First-principles data

## Fe3AlO6 (space group Pna21)
r²SCAN+U results
bulk modulus B0: 192 GPa

## tetragonal V33Cr3B16As6 (space group I4, tetragonal)
DFT-r2SCAN results
magnetization M: 0.00 μB/atom

## orthorhombic Ca2Sc2O5(130) surface (space group Cmcm, orthorhombic)
DFT-r2SCAN results
E_surf: 1.06 J m⁻²

## hexagonal Nb4VSe8 (space group P63/mmc, hexagonal)
r²SCAN+rVV10 results
formation enthalpy: -1.10 eV/atom

## trigonal BiPtTiO6 (space group P312, trigonal)
r²SCAN+rVV10 results
calculated bandgap: 0.00 eV

## orthorhombic HoPdAs(210) surface (space group Pnma, orthorhombic)
DFT-r2SCAN results
E_surf: 0.96 J m⁻²

## MoSi2-type FeAl2 (space group I4/mmm), double counting: fixed, bands: r2scan, kelvin: 600
r²SCAN+DMFT at 600 K with a fixed double counting results
magnetic-ion PDOS normalized to the total DOS at the poorer DMFT gap edge (0 when the gap is absent or determined by a wide band): 0.00 %

## NiPd6Ga (space group P4/mmm)
DFT-r2SCAN results
ρ: 11.11 g/cc
E_compound − E_competing phases: 65 meV per atom
cohesive energy Ec: 4.21 eV/atom
DOS(EF): 1.04 per eV per atom